{"compound": "GaAlAsP", "space_group": "Pmm2", "system": "at 4.5 GPa", "method": "GW (G0W0@PBE)", "calculated band gap E_g [eV]": 1.76}
{"compound": "Mo2SeTe3", "space_group": "P3m1", "system": "+1.2% biaxial strain in the (0001) plane", "method": "rev-vdW-DF2", "a [Å]": 3.517, "unit cell dimension c [Å]": 13.71, "calculated density [g/cm3]": 7.389, "mean nearest-neighbor separation [Å]": 2.680, "smallest first-neighbour distance of tellurium [Å]": 2.727, "longest Te–neighbour distance in the first coordination sphere [Å]": 2.738}
{"compound": "rhombohedral As2FeAlS6", "space_group": "R3m", "method": "GGA-PBEsol", "net spin moment [Bohr magnetons per atom]": 0.26}
{"compound": "trigonal TaSiC2", "space_group": "P3m1", "system": "P3m1 site ordering, fraction of unlike pairs = 25%", "method": "TPSS", "density of states within about 0.4 eV of the Fermi energy [states/eV per atom]": 0.305}
{"compound": "TaNb2C3", "space_group": "Immm", "method": "GGA-PBE", "density of states within about 0.2 eV of the Fermi energy [states/eV per atom]": 0.341}
{"compound": "MoReSe4", "system": "2D sheet", "method": "GGA-PBE", "work function Φ [eV]": 4.32}
{"compound": "SnCdSSe", "space_group": "R3m", "method": "LDA", "E_f [eV atom⁻¹]": -0.49}
{"compound": "trigonal Ga5AlP6", "space_group": "P3m1", "system": "+1% (0001) biaxial strain, out-of-plane dimension fixed", "method": "GGA-PBE", "mean nearest-neighbor separation [Å]": 2.400, "smallest first-neighbour distance of gallium [Å]": 2.400, "longest Ga–neighbour distance in the first coordination sphere [Å]": 2.403}
{"compound": "tetragonal HfTaNb2N4", "space_group": "P4/mmm", "method": "SevenNet-0 (machine-learned potential)", "lowest zone-center optical phonon frequency (negative if imaginary) [1/cm]": -157.5}
{"compound": "tetragonal HfW2VN2", "space_group": "P4mm", "method": "PET-OMat-S (machine-learned potential)", "average volume per atom [Å³ per atom]": 12.3}
{"compound": "monoclinic SnGe4SeTe4", "space_group": "Cm", "system": "+1% (010) biaxial strain", "method": "GGA-PBEsol", "remark": "doubtful: the gap is so narrow that the bands may be inverted", "directional harmonic mean hole mass ⟨1/m_h*⟩⁻¹ [m₀]": 0.096}
{"compound": "cubic Cu2Se", "method": "GGA-PBE", "calculated density [g/cm3]": 6.837, "mean nearest-neighbor separation [Å]": 2.533, "a [Å]": 5.850, "average distance from the Se site to its 8 nearest neighbors [Å]": 2.533, "observed": "density = 6.71 g/cm³ (cubic), a = 5.75 Å (α, cubic)"}
{"compound": "tetragonal FeNi2Ge", "space_group": "P4/mmm", "system": "+2% (001) biaxial strain, out-of-plane dimension fixed", "method": "GGA-PBE", "remark": "not the ground state", "density of states within about 0.2 eV of the Fermi energy [states/eV per atom]": 0.842, "⟨v_F⟩ [10⁵ m/s]": 2.206, "spin polarisation near the Fermi level [%]": -44.46, "largest on-site spin moment [μ_B]": 2.310, "strain energy [meV/atom]": 10.60, "direction-averaged in-plane stress σ_ip (positive for tension) [GPa]": 7.027}
{"compound": "PbI2", "system": "sheet", "method": "PET-OMAD-S (machine-learned potential)", "lowest zone-center optical phonon frequency (negative if imaginary) [1/cm]": 58.68}
{"compound": "orthorhombic NaCrF3", "space_group": "Cmcm", "method": "GGA-PBE", "average volume per atom [Å³ per atom]": 12.7}
{"compound": "cubic NaSn3", "space_group": "Pm-3m", "method": "PET-MAD-S 1.6 (machine-learned potential)", "lowest zone-center optical phonon frequency (negative if imaginary) [1/cm]": -40.45}
{"compound": "Hf4AlN3", "space_group": "P63/mmc", "system": "+1% biaxial strain in the (0001) plane", "method": "GGA-PBEsol", "density of states within about 0.4 eV of the Fermi energy [states/eV per atom]": 0.237}
{"compound": "rhombohedral BiFeO3", "space_group": "R3m", "system": "at a pressure of 4 GPa", "method": "GGA-PBEsol", "a [Å]": 5.365, "unit cell dimension c [Å]": 6.748, "calculated density [g/cm3]": 9.264, "mean nearest-neighbor separation [Å]": 1.974, "smallest first-neighbour distance of bismuth [Å]": 2.290, "longest Bi–neighbour distance in the first coordination sphere [Å]": 2.290, "observed": "BiFeO3 (R3c) at ambient pressure: density = 8.4 g/cm³"}
{"compound": "orthorhombic RbVF5", "space_group": "Pmc21", "method": "PBE+U", "largest on-site spin moment [μ_B]": 0.990}
{"compound": "rhombohedral MgZn", "space_group": "R-3m", "system": "at a pressure of 5 GPa", "method": "LDA", "density of states within about 0.2 eV of the Fermi energy [states/eV per atom]": 0.344, "⟨v_F⟩ [10⁵ m/s]": 12.06, "relative enthalpy ΔH (vs. CsCl-type) [meV/atom]": 113.3}
{"compound": "TaW7", "space_group": "P2/m", "method": "PET-OMat-S (machine-learned potential)", "Voigt–Reuss–Hill shear modulus [GPa]": 124.6, "modulus of elasticity (Hill average) [GPa]": 325.7, "Poisson's ratio ν_H in the Hill approximation": 0.307, "polycrystalline P-wave velocity [km/s]": 4.904, "isotropic aggregate V_S [km/s]": 2.588, "Debye temperature derived from elastic moduli [K]": 339.2}
{"compound": "orthorhombic KScZr2O6", "space_group": "Pmm2", "method": "optB86b-vdW", "calculated lowest direct bandgap [eV]": 3.401}
{"compound": "tetragonal CuGaS2", "space_group": "P4/mmm", "system": "at the lattice parameters of CuGaSe2", "method": "PBE+D3(BJ)", "density of states within about 0.2 eV of the Fermi energy [states/eV per atom]": 0.465, "⟨v_F⟩ [10⁵ m/s]": 6.203}
{"compound": "tetragonal FePtNi6", "space_group": "P4/mmm", "method": "SevenNet-0 (machine-learned potential)", "average volume per atom [Å³ per atom]": 11.5}
{"compound": "rhombohedral NiCoO2", "space_group": "R-3m", "system": "+2.25% (0001) biaxial strain, out-of-plane dimension fixed", "method": "GGA-PBEsol", "⟨v_F⟩ [10⁵ m/s]": 2.192, "strain energy [meV/atom]": 11.27, "direction-averaged in-plane stress σ_ip (positive for tension) [GPa]": 8.599}
{"compound": "trigonal ZnHgSeTe", "space_group": "P3m1", "method": "GGA-PBE", "a [Å]": 4.364, "unit cell dimension c [Å]": 7.274, "calculated density [g/cm3]": 6.541, "mean nearest-neighbor separation [Å]": 2.643}
{"compound": "TlGaSe2", "system": "sheet", "method": "PET-OMAD-S (machine-learned potential)", "lowest zone-center optical phonon frequency (negative if imaginary) [1/cm]": 36.92}
{"compound": "monoclinic PtGe3Se2Te2", "space_group": "C2/m", "method": "GGA-PBEsol", "calculated density [g/cm3]": 7.813, "mean nearest-neighbor separation [Å]": 2.712, "a [Å]": 13.13, "cell length b [Å]": 4.006, "unit cell dimension c [Å]": 6.774, "conventional-cell β [°]": 99.70}
{"compound": "tetragonal Al5P4As", "space_group": "I-4", "system": "at the lattice parameters of Al5P4Sb", "method": "GFN1-xTB (tight binding)", "lowest zone-center optical phonon frequency (negative if imaginary) [1/cm]": 115.8}
{"compound": "trigonal HfMoCN", "space_group": "P3m1", "method": "LDA", "calculated density [g/cm3]": 11.83, "mean nearest-neighbor separation [Å]": 2.171, "a [Å]": 2.979, "unit cell dimension c [Å]": 5.485, "average distance from the Hf site to its 6 nearest neighbors [Å]": 2.250}
{"compound": "monoclinic YLuO3", "space_group": "P21/m", "method": "r²SCAN", "calculated band gap E_g [eV]": 4.83}
{"compound": "Sc2GeSb2Se7", "space_group": "P-3m1", "method": "HSE", "calculated band gap E_g [eV]": 0.71}